Simulation summary

cubic AgSn₂ in Fm-3m, on the lattice of IrSn2; revPBE (remark: doubtful); density of states within about 0.2 eV of the Fermi level 0.454 states/eV per atom; mean Fermi velocity 11.31 10⁵ m/s
tetragonal MgNiPCl in I-4m2; GGA-PBE; density of states within about 0.2 eV of the Fermi level 0.750 states/eV per atom
CaTi2Pb2 in P4/nmm; r²SCAN; density of states within about 0.2 eV of the Fermi level 1.294 states/eV per atom
B1 HfN; GGA-PBEsol; density of states within about 0.2 eV of the Fermi level 0.297 states/eV per atom; mean Fermi velocity 11.08 10⁵ m/s; shear modulus (Hill average) 172.6 GPa; Young's modulus (Hill average) 433.0 GPa; elastic constant C11 656.1 GPa; elastic constant C12 112.3 GPa [lab value: shear modulus = 141 GPa (isotropic average), Young's modulus = 420 GPa (ceramic, 298 K, 5% porosity), C11 = 679 GPa (rock salt), C12 = 119 GPa (rock salt)]
trigonal Hf₃S₂Se₃Te in P3m1, -1.2% biaxial strain in the (0001) plane; r2SCAN+D3(BJ); density of states within about 0.2 eV of the Fermi level 0.125 states/eV per atom; energy relative to the unstrained cell 3.515 meV/atom; mean in-plane stress, positive in tension -1.654 GPa
monoclinic Ti₃CuAl₂ in P2/m, -1% biaxial strain in the (001) plane; GGA-PBE; density of states within about 0.2 eV of the Fermi level 1.023 states/eV per atom; spin polarisation near the Fermi level -9.45 %; largest spin moment on one atom 0.292 μB; energy relative to the unstrained cell 2.474 meV/atom; mean in-plane stress, positive in tension -2.429 GPa
rhombohedral InGaPSb in R3m; LDA; density of states within about 0.2 eV of the Fermi level 0.147 states/eV per atom
SnPb7 in Pmm2; GGA-PBE; density of states within about 0.2 eV of the Fermi level 0.291 states/eV per atom
trigonal LiCuSn₂ in P-3m1; LDA; density of states within about 0.2 eV of the Fermi level 0.348 states/eV per atom; mean Fermi velocity 9.109 10⁵ m/s
Zr2TlC in P63/mmc, -1.5% biaxial strain in the (11-20) plane; GGA-PBEsol; density of states within about 0.2 eV of the Fermi level 0.296 states/eV per atom; energy relative to the unstrained cell 8.024 meV/atom; mean in-plane stress, positive in tension -4.477 GPa
rock-salt ZnTe; r²SCAN; density of states within about 0.2 eV of the Fermi level 0.431 states/eV per atom; mean Fermi velocity 6.161 10⁵ m/s
tetragonal KScRu₂O₆ in I-42m; WC; density of states within about 0.2 eV of the Fermi level 0.681 states/eV per atom
orthorhombic MnCoPdNi in Pmm2; GGA-PBEsol; density of states within about 0.2 eV of the Fermi level 0.853 states/eV per atom; mean Fermi velocity 2.691 10⁵ m/s; spin polarisation near the Fermi level -37.43 %; largest spin moment on one atom 3.224 μB
monoclinic Cr₃Se₄ in C2/m, -0.8% uniaxial strain along [010]; GGA-PBE; density of states within about 0.2 eV of the Fermi level 0.329 states/eV per atom; spin polarisation near the Fermi level 74.38 %; largest spin moment on one atom 3.368 μB; energy relative to the unstrained cell 0.392 meV/atom; uniaxial stress, positive in tension -0.730 GPa [lab value: unstrained Cr3Se4 (C2/m): ordered moment = 4 μB (for Cr, 4.2 K, Cr I site)]
Ba2TiNbS6 in P-3m1, -0.8% uniaxial strain along [1-100]; GGA-PBEsol (remark: doubtful); density of states within about 0.2 eV of the Fermi level 0.111 states/eV per atom
monoclinic FeCo₅ in P2/m, +2.4% shear strain between [010] and [001]; GGA-PBEsol; density of states within about 0.2 eV of the Fermi level 1.046 states/eV per atom; spin polarisation near the Fermi level -65.14 %; largest spin moment on one atom 2.437 μB; energy relative to the unstrained cell 1.711 meV/atom; shear stress 2.171 GPa